rhombohedral scandium triiodide (R-3, No. 148), valence-band holes by r²SCAN + SOC → maximum power factor divided by relaxation time at 300 K 8.1 ×10¹⁰ W/(m K² s), maximum power factor divided by relaxation time at 600 K 20 ×10¹⁰ W/(m K² s), maximum power factor divided by relaxation time at 900 K 28 ×10¹⁰ W/(m K² s)
rhombohedral Bi1 Lu1 O2 (R-3m, No. 166), valence-band holes by HSE06 + SOC → maximum power factor divided by relaxation time at 300 K 0.26 ×10¹⁰ W/(m K² s)
trigonal Bi1 Si1 Te3 (P-31m, No. 162), conduction electrons by HSE06 + SOC → (S²σ/τ)_max at T = 300 K subject to abs(S) ≥ 100 μV/K 1.8 ×10¹⁰ W/(m K² s), (S²σ/τ)_max at T = 600 K subject to abs(S) ≥ 100 μV/K 6.0 ×10¹⁰ W/(m K² s), (S²σ/τ)_max at T = 900 K subject to abs(S) ≥ 100 μV/K 24 ×10¹⁰ W/(m K² s)
tetragonal potassium hydrogen fluoride, conduction electrons by HSE06 + SOC → maximum power factor divided by relaxation time at 300 K 3.2 ×10¹⁰ W/(m K² s), maximum power factor divided by relaxation time at 600 K 8.9 ×10¹⁰ W/(m K² s), maximum power factor divided by relaxation time at 900 K 16 ×10¹⁰ W/(m K² s)
monoclinic Bi2 F1 In1 S4 (C2/m, No. 12), conduction electrons by r²SCAN + SOC → maximum power factor divided by relaxation time at 300 K 6.9 ×10¹⁰ W/(m K² s), maximum power factor divided by relaxation time at 600 K 17 ×10¹⁰ W/(m K² s), maximum power factor divided by relaxation time at 900 K 31 ×10¹⁰ W/(m K² s)
Ruddlesden-Popper Sr2ZrO4, valence-band holes by HSE06 + SOC → maximum power factor divided by relaxation time at 300 K 13 ×10¹⁰ W/(m K² s), maximum power factor divided by relaxation time at 600 K 26 ×10¹⁰ W/(m K² s), maximum power factor divided by relaxation time at 900 K 37 ×10¹⁰ W/(m K² s)
cubic C1 Rh3 Y1 (Pm-3m, No. 221), conduction electrons by HSE06 + SOC → maximum power factor divided by relaxation time at 300 K 1.1 ×10¹⁰ W/(m K² s), maximum power factor divided by relaxation time at 600 K 6.0 ×10¹⁰ W/(m K² s), maximum power factor divided by relaxation time at 900 K 13 ×10¹⁰ W/(m K² s)
Mg14CdZnO16 (Pmmm), holes by HSE06 + SOC → maximum power factor divided by relaxation time at 300 K 7.0 ×10¹⁰ W/(m K² s), maximum power factor divided by relaxation time at 600 K 13 ×10¹⁰ W/(m K² s), maximum power factor divided by relaxation time at 900 K 19 ×10¹⁰ W/(m K² s)
rhombohedral O9 Sc4 Sr3 (R3, No. 146), conduction electrons by HSE06 + SOC → (S²σ/τ)_max at T = 300 K subject to abs(S) ≥ 100 μV/K 6.3 ×10¹⁰ W/(m K² s)
SrAgTeF (P4/nmm), holes by HSE06 + SOC → maximum power factor divided by relaxation time at 300 K 5.5 ×10¹⁰ W/(m K² s), maximum power factor divided by relaxation time at 600 K 18 ×10¹⁰ W/(m K² s), maximum power factor divided by relaxation time at 900 K 34 ×10¹⁰ W/(m K² s)
rhombohedral Ga2 Mg1 O6 Sn1 (R3, No. 146), conduction electrons by HSE06 + SOC → maximum power factor divided by relaxation time at 300 K 2.2 ×10¹⁰ W/(m K² s), maximum power factor divided by relaxation time at 600 K 6.0 ×10¹⁰ W/(m K² s), maximum power factor divided by relaxation time at 900 K 11 ×10¹⁰ W/(m K² s)
monoclinic Bi2 O2 S3 Sr2 (C2/m, No. 12), valence-band holes by r²SCAN + SOC → (S²σ/τ)_max at T = 300 K subject to abs(S) ≥ 100 μV/K 6.5 ×10¹⁰ W/(m K² s)